DFT results

## rhombohedral AlGeTe$_{3}$ (No. 148)
r²SCAN results
modulus of elasticity in shear: 14 GPa
Young's modulus (Y): 34 GPa

## orthorhombic Si$_{2}$Te (No. 63)
HSE06+D3 results
calculated band gap: 0.00 eV